Computed values

CdUO₄ (P2₁/c, #14), (010) slab
functional: r2SCAN
surface energy per unit area: 0.92 J/m^2

CaPd₂As₂ (I4/mmm, #139), (102) slab
functional: r2SCAN
surface energy per unit area: 0.72 J/m^2

V₃OsBe₈ (P3m1, #156), (011̄1) slab
functional: r2SCAN
surface energy per unit area: 3.37 J/m^2

NaLiSb₂Se₄ (Imma, #74), (001) slab
functional: r2SCAN+rVV10
surface energy per unit area: 0.35 J/m^2

Zr2W3Re (R-3m), (01-15) surface
functional: r2SCAN
surface energy per unit area: 3.17 J/m^2

Ca₄NiO₆ (R3̄c, #167), (055̄4) slab, no spin
functional: r2SCAN
surface energy per unit area: 1.43 J/m^2

WB3 (P63/mmc), (11-24) surface
functional: r2SCAN
surface energy per unit area: 2.97 J/m^2

InGaF4 (P21/c), (100) surface
functional: r2SCAN
remark: may be polar
surface energy per unit area: 0.92 J/m^2

Cs₂NaGaF₆ (Fm3̄m, #225), (111) slab
functional: r2SCAN
surface energy per unit area: 0.39 J/m^2

NbCuAlSi (Pmmm, #47), (010) slab
functional: r2SCAN
surface energy per unit area: 1.38 J/m^2

Rb₂PdGeO₄ (P2₁, #4), (011) slab
functional: r2SCAN
remark: may be polar
surface energy per unit area: 0.54 J/m^2

Sr₂RhH₆ (Fm3̄m, #225), (210) slab
functional: r2SCAN
surface energy per unit area: 0.70 J/m^2

LaPt₄Hg (F4̄3m, #216), (331) slab
functional: LDA
surface energy per unit area: 1.79 J/m^2

Cu2Sc2O5 (Pna21), (203) surface
functional: r2SCAN
remark: may be polar
surface energy per unit area: 1.29 J/m^2

Ca₁₂IrPb₄ (Im3̄m, #229), (100) slab
functional: r2SCAN
surface energy per unit area: 0.62 J/m^2

AlW(PO₄)₃ (R3̄, #148), (011̄2) slab
functional: r2SCAN
surface energy per unit area: 0.83 J/m^2

SrY₃Zn₂Si₂Sb₂ (R3̄m, #166), (0001) slab
functional: r2SCAN
surface energy per unit area: 1.03 J/m^2

Cs₂AgAsTe₄ (Fddd, #70), (012) slab
functional: r2SCAN+rVV10
remark: perhaps lowered by a distortion
surface energy per unit area: 0.23 J/m^2

PbIn₁₆Se₇S₁₆ (Cm, #8), (110) slab
functional: r2SCAN
surface energy per unit area: 0.34 J/m^2

iron pyrite (FeS₂), (100) slab, no spin
functional: r2SCAN
surface energy per unit area: 1.19 J/m^2

Ag₇AuP₈N₁₆ (P4̄, #81), (100) slab
functional: r2SCAN
surface energy per unit area: 1.42 J/m^2

PdPtIn2 (Cmcm), (101) surface
functional: r2SCAN
surface energy per unit area: 0.90 J/m^2

BiPt₂P₇F₂₄ (R3m, #160), (011̄5) slab
functional: r2SCAN+rVV10
surface energy per unit area: 0.14 J/m^2

CsCuPd₃Se₄ (P3m1, #156), (101̄1) slab
functional: r2SCAN+rVV10
remark: may be polar
surface energy per unit area: 0.54 J/m^2

CdSnBi₂ (I4̄2d, #122), (211) slab
functional: r2SCAN+rVV10
surface energy per unit area: 0.44 J/m^2

antifluorite Li2Te (Fm-3m), (110) surface
functional: r2SCAN+rVV10
surface energy per unit area: 0.44 J/m^2

CuZr₈N₈S₅ (R3m, #160), (0001) slab
functional: r2SCAN
surface energy per unit area: 0.30 J/m^2

Cs2Ba4CuZn4Ge4Si25 (I-4), (001) surface
functional: r2SCAN
surface energy per unit area: 0.93 J/m^2

Ba₂V₂O₇ (C2/m, #12), (021) slab
functional: r2SCAN
surface energy per unit area: 0.46 J/m^2

Ta₂N₃ (Cmcm, #63), (011) slab
functional: r2SCAN
surface energy per unit area: 1.51 J/m^2

La₈PdTa₆MoO₃₂ (P1, #1), (001) slab
functional: r2SCAN
surface energy per unit area: 1.05 J/m^2

K₁₉InSn(CN₂)₁₁ (P1, #1), (1̄11) slab
functional: r2SCAN+rVV10
surface energy per unit area: 0.34 J/m^2